Simulation summary

Calculations on tetragonal Ti₄Pt₄PbSi₃ [I-42m, tetragonal] with DFT-r2SCAN yield a lowest zone-center optical phonon frequency (negative if imaginary) of 94.99 cm^-1, an average lattice thermal conductivity at 300 K of 14.10 W m⁻¹ K⁻¹, a lattice thermal conductivity perpendicular to the c axis at 300 K of 14.58 W m⁻¹ K⁻¹, a c-axis lattice thermal conductivity at 300 K of 13.14 W m⁻¹ K⁻¹ and an isotropic average of the lattice thermal conductivity tensor at 300 K in the absence of isotopic disorder of 14.31 W m⁻¹ K⁻¹.
With DFT-r2SCAN, we obtain for orthorhombic RbCa₂Cl₅ [Immm, orthorhombic] a lowest zone-center optical phonon frequency (negative if imaginary) of 43.90 cm^-1, a one-third of the trace of the high-frequency dielectric tensor of 2.745 and a static refractive index n(0) averaged over directions of 1.657.
Calculations on BaSrF2 [R-3m] (+3% biaxial strain in the (0001) plane) with PET-MAD-S 1.6 (machine-learned potential) yield a lowest zone-center optical phonon frequency (negative if imaginary) of 76.43 cm^-1.
Calculations on tetragonal HfZrN₂O [I4mm, tetragonal] (at 6 GPa) with DFT-r2SCAN yield a lowest zone-center optical phonon frequency (negative if imaginary) of 146.2 cm^-1.